Simulation summary

## rhombohedral Mo6 Sr1 Te8 (R-3)
r2SCAN+rVV10 results
zz component of the Sr electric-field-gradient tensor in its principal axis system: -4.48 ×10²¹ V/m²
EFG asymmetry parameter η at the Sr site: 0.00
unsigned quadrupole coupling constant (QCC) of Sr: 33.1 MHz
maximum strontium nuclear quadrupole resonance (NQR) frequency: 5.51 MHz
zz component of the Mo electric-field-gradient tensor in its principal axis system: -3.50 ×10²¹ V/m²
EFG asymmetry parameter η at the Mo site: 0.39

## Zr2GaTe (Cmcm)
r2SCAN+rVV10 results
zz component of the Ga electric-field-gradient tensor in its principal axis system: 1.75 ×10²¹ V/m²
EFG asymmetry parameter η at the Ga site: 0.09
unsigned quadrupole coupling constant (QCC) of Ga: 7.25 MHz
maximum gallium nuclear quadrupole resonance (NQR) frequency: 3.63 MHz
zz component of the Te electric-field-gradient tensor in its principal axis system: 7.82 ×10²¹ V/m²
EFG asymmetry parameter η at the Te site: 0.04

## La2Sc2Si2N (I4/mmm)
r2SCAN meta-GGA results
zz component of the La electric-field-gradient tensor in its principal axis system: -1.12 ×10²¹ V/m²
EFG asymmetry parameter η at the La site: 0.00
unsigned quadrupole coupling constant (QCC) of La: 5.58 MHz
maximum lanthanum nuclear quadrupole resonance (NQR) frequency: 1.20 MHz
zz component of the Sc electric-field-gradient tensor in its principal axis system: -7.87 ×10²¹ V/m²
EFG asymmetry parameter η at the Sc site: 0.13

## monoclinic Ag1 Ba2 Pd1 (P21/m)
r2SCAN meta-GGA results
zz component of the Pd electric-field-gradient tensor in its principal axis system: 4.99 ×10²¹ V/m²
EFG asymmetry parameter η at the Pd site: 0.11
unsigned quadrupole coupling constant (QCC) of Pd: 79.7 MHz
maximum palladium nuclear quadrupole resonance (NQR) frequency: 23.8 MHz
zz component of the Ag electric-field-gradient tensor in its principal axis system: 8.06 ×10²¹ V/m²
EFG asymmetry parameter η at the Ag site: 0.48

## monoclinic Eu1 Ge2 La2 S8 (Cc)
r2SCAN+rVV10 results
zz component of the Eu electric-field-gradient tensor in its principal axis system: -11.0 ×10²¹ V/m²
EFG asymmetry parameter η at the Eu site: 0.47
unsigned quadrupole coupling constant (QCC) of Eu: 241 MHz
maximum europium nuclear quadrupole resonance (NQR) frequency: 69.6 MHz

## rhombohedral Al6 B3 H4 Mg3 Na1 O31 Si6 (R3m)
r2SCAN meta-GGA results
zz component of the Na electric-field-gradient tensor in its principal axis system: 0.38 ×10²¹ V/m²
EFG asymmetry parameter η at the Na site: 0.00
unsigned quadrupole coupling constant (QCC) of Na: 0.965 MHz
maximum sodium nuclear quadrupole resonance (NQR) frequency: 0.483 MHz
zz component of the Mg electric-field-gradient tensor in its principal axis system: 1.25 ×10²¹ V/m²
EFG asymmetry parameter η at the Mg site: 0.15

## tetragonal Ag1 Y5 (P4/mmm)
r2SCAN meta-GGA results
zz component of the Ag electric-field-gradient tensor in its principal axis system: -4.25 ×10²¹ V/m²
EFG asymmetry parameter η at the Ag site: 0.00

## cubic Mn1 Se4 Zn3 (P-43m)
r2SCAN meta-GGA results
zz component of the Zn electric-field-gradient tensor in its principal axis system: -0.71 ×10²¹ V/m²
EFG asymmetry parameter η at the Zn site: 0.00
unsigned quadrupole coupling constant (QCC) of Zn: 2.10 MHz
maximum zinc nuclear quadrupole resonance (NQR) frequency: 0.629 MHz
zz component of the Mn electric-field-gradient tensor in its principal axis system: 0.029 ×10²¹ V/m²
EFG asymmetry parameter η at the Mn site: 0.00

## tetragonal In4 Pd1 Pt3 Sr2 (P-4m2)
r2SCAN meta-GGA results
zz component of the Sr electric-field-gradient tensor in its principal axis system: -0.96 ×10²¹ V/m²
EFG asymmetry parameter η at the Sr site: 0.84
unsigned quadrupole coupling constant (QCC) of Sr: 7.07 MHz
maximum strontium nuclear quadrupole resonance (NQR) frequency: 1.11 MHz
zz component of the Pd electric-field-gradient tensor in its principal axis system: 8.06 ×10²¹ V/m²
EFG asymmetry parameter η at the Pd site: 0.00

## monoclinic Ag1 Cl6 Rb2 Tl1 (P21/c)
r2SCAN+rVV10 results
zz component of the Rb electric-field-gradient tensor in its principal axis system: 1.82 ×10²¹ V/m²
EFG asymmetry parameter η at the Rb site: 0.34
unsigned quadrupole coupling constant (QCC) of Rb: 5.87 MHz
maximum rubidium nuclear quadrupole resonance (NQR) frequency: 2.99 MHz
zz component of the Tl electric-field-gradient tensor in its principal axis system: 1.53 ×10²¹ V/m²
EFG asymmetry parameter η at the Tl site: 0.63

## orthorhombic B3 Cr3 Pd1 (Cmcm)
r2SCAN meta-GGA results
zz component of the Pd electric-field-gradient tensor in its principal axis system: 6.48 ×10²¹ V/m²
EFG asymmetry parameter η at the Pd site: 0.64
unsigned quadrupole coupling constant (QCC) of Pd: 103 MHz
maximum palladium nuclear quadrupole resonance (NQR) frequency: 29.0 MHz

## orthorhombic Ir2 Ni5 Zn1 (Fmm2)
r2SCAN meta-GGA results
zz component of the Zn electric-field-gradient tensor in its principal axis system: -1.96 ×10²¹ V/m²
EFG asymmetry parameter η at the Zn site: 0.76
unsigned quadrupole coupling constant (QCC) of Zn: 5.79 MHz
maximum zinc nuclear quadrupole resonance (NQR) frequency: 1.59 MHz

## monoclinic Au6 Ca1 (C2/c)
r2SCAN meta-GGA results
zz component of the Ca electric-field-gradient tensor in its principal axis system: 1.56 ×10²¹ V/m²
EFG asymmetry parameter η at the Ca site: 0.17
unsigned quadrupole coupling constant (QCC) of Ca: 1.54 MHz
maximum calcium nuclear quadrupole resonance (NQR) frequency: 0.328 MHz

## monoclinic Ge1 Ni7 Pt4 (Cm)
r2SCAN meta-GGA results
zz component of the Ge electric-field-gradient tensor in its principal axis system: 6.34 ×10²¹ V/m²
EFG asymmetry parameter η at the Ge site: 0.52
unsigned quadrupole coupling constant (QCC) of Ge: 30.0 MHz
maximum germanium nuclear quadrupole resonance (NQR) frequency: 4.90 MHz

## tetragonal Ge2 La2 O1 Sc2 (I4/mmm)
r2SCAN meta-GGA results
zz component of the O electric-field-gradient tensor in its principal axis system: 1.45 ×10²¹ V/m²
EFG asymmetry parameter η at the O site: 0.00
unsigned quadrupole coupling constant (QCC) of O: 0.896 MHz
maximum oxygen nuclear quadrupole resonance (NQR) frequency: 0.269 MHz

## Sr6AlSb2 (P-62m)
r2SCAN+rVV10 results
zz component of the Al electric-field-gradient tensor in its principal axis system: -2.69 ×10²¹ V/m²
EFG asymmetry parameter η at the Al site: 0.00
unsigned quadrupole coupling constant (QCC) of Al: 9.52 MHz
maximum aluminum nuclear quadrupole resonance (NQR) frequency: 2.86 MHz
zz component of the Sb electric-field-gradient tensor in its principal axis system: 5.08 ×10²¹ V/m²
EFG asymmetry parameter η at the Sb site: 0.00